triclinic Cs2Al2P2O9 in #2, neutral missing P atom, 45-atom cell by HISS => theoretical HOMO-LUMO energy gap ΔEHL 3.565 eV, total magnetization of the cell 1 μ_B, highest spin moment of any atom 0.732 μ_B
(110)-oriented tetragonal PtGaAl4 surface in #141, 4.2 Å film by LDA => average DOS within approximately ±0.2 eV of the Fermi level 0.389 states/eV per atom
La2Pd4As3P in P-4m2, Au substituting for Pd (site 1 of 3), 1 in 16 by r2SCAN => average DOS within approximately ±0.4 eV of the Fermi level 0.348 states/eV per atom
Mg2SeI2, two-dimensional crystal by PBEsol+D3 => E_vac − E_VBM 6.1 eV
Mg4VO5 in I4/m, (001) surface, 8.5 Å film by r2SCAN (remark: not the ground state) => E_vac − E_VBM 1.9 eV
sanguite (potassium copper trichloride), (010) slab, 13.7 Å film by r2SCAN (remark: not the ground state) => highest spin moment of any atom 0.554 μ_B
RhAuCu2 in P4/mmm by r2SCAN => a-axis lattice constant 2.782 angstrom, cell parameter along the c axis 7.063 angstrom, ρ 12.97 g/cc, average nearest-neighbour interatomic distance 2.615 angstrom, separation of the closest pair of atoms 2.586 angstrom
LaZr2Ga2 in I4/mmm, neutral Ga-on-Zr antisite, 25-atom cell, from the pure elements by MACE-MPA-0 (machine-learned potential) => ΔEf -0.6 eV
trigonal RhCoNiAl3 in #156, In-on-Al substitution (next to 6 Al, 3 Co, 2 Ni and 3 Rh), 16.7% In by PBEsol+DMFT => maximum long-time d-shell magnetic moment in the paramagnetic phase 0.482 μ_B, largest instantaneous d-electron local moment 1.387 μ_B
(110)-oriented orthorhombic In2SeS surface in #31, 11.4 Å film by HSE12 => E_vac − E_VBM 6.2 eV
monoclinic Co6Cu in #12 by r2SCAN => bulk modulus 205 GPa
L12 PtCu3, As-on-Pt substitution, 1 in 8 by BEEF-vdW => average DOS within approximately ±0.4 eV of the Fermi level 0.331 states/eV per atom
orthorhombic ScHf2NiCu2Al3 in #38 by PBEsol => bulk modulus 132 GPa
(100)-oriented tetragonal HfVGe surface in #129, 7.3 Å film by rev-vdW-DF2 => work function 4.3 eV
(001)-oriented monoclinic Ba2Ag2S2Se surface in #12, 5.9 Å film by HSE06 => theoretical E_gap 2.5 eV
(100)-oriented orthorhombic Sc2Se2Te surface in #71, 3.9 Å film by r2SCAN => E_vac − E_VBM 5.6 eV
In4GaAs3Sb2 in R3m, (11-20) surface, 8.7 Å film by HSE12+SOC => theoretical E_gap 1.4 eV
HfTiAu8Zn6 in Cmmm by r2SCAN => power reflection coefficient at 589 nm 67.09 %, n at 589 nm 2.103, extinction coefficient k at 589 nm 3.992, n at 193 nm 1.169, extinction coefficient k at 193 nm 1.664
triclinic NbOBr2 (niobium oxide dibromide) in #2 by HSE12s => theoretical E_gap 1.8 eV
La2Zn2In in P4/mbm, neutral In vacancy, 30-atom cell by r2SCAN => average outward movement of the atoms coordinating the defect site 0.074 angstrom, greatest distance moved by any host atom 0.079 angstrom
tetragonal scheelite BiVO4 in I41/a, Y substituting for V, 25% Y by r2SCAN => theoretical HOMO-LUMO energy gap ΔEHL 1.163 eV
Heusler FeCo2Ge in #225, Rh-on-Co substitution, 1 in 16 by r2SCAN (remark: doubtful: the average over energy may be far from the value at the Fermi level itself, and can even change the other way) => average DOS within approximately ±0.4 eV of the Fermi level 0.324 states/eV per atom, spin polarization P close to the Fermi level -6.71 %
cubic ZnTiF6 (zinc hexafluorotitanate) in #225, neutral Ti self-interstitial, 32-atom cell by r2SCAN => total magnetization of the cell 4 μ_B, highest spin moment of any atom 1.690 μ_B
(100)-oriented orthorhombic In4GaP4As surface in #44, 6.2 Å film by PBEsol => E_vac − E_CBM 4.8 eV